First-principles data

orthorhombic Ni2CrWO8 in Pmmn by DFT-r2SCAN => modulus of elasticity in shear 51 GPa, Young's modulus 127 GPa
monoclinic Ra2TiO4 in P21/c, (001) slab by DFT-r2SCAN => γ_surf 0.62 J m-2